WMo<sub>3</sub>Se<sub>4</sub>S<sub>4</sub> (space group P3m1), T = 300 K / r2SCAN+rVV10 / cubic anharmonicity of the forces at classical thermal amplitudes as a percentage of the harmonic term 12 / percentage contribution of four-phonon processes to the scattering of heat-carrying phonons 2 / 100 × κ<sub>C</sub>/(κ<sub>P</sub> + κ<sub>C</sub>) 0.00
B20 PtAl (space group P213), at 300 K / r2SCAN / cubic anharmonicity of the forces at classical thermal amplitudes as a percentage of the harmonic term 17 / percentage contribution of four-phonon processes to the scattering of heat-carrying phonons 14 / 100 × κ<sub>C</sub>/(κ<sub>P</sub> + κ<sub>C</sub>) 1